Within r2SCAN shifted to the HSE06 gap, BiAlO₃ (space group #54) is found to have an index of refraction for a-polarized light (589 nm) of 2.17, a refractive index along the b axis at 589 nm of 2.13 and a real part of the refractive index for E ∥ c at 589 nm of 2.10.
Hg2SnF8 (space group C2/m) was studied in r2SCAN shifted to the HSE06 gap, where its refractive index along the b axis at 589 nm equals 1.61, its n(589 nm) at 44° from c equals 1.67 and its refractive index for 589 nm light polarised at an angle of 25° to the a-axis equals 1.68.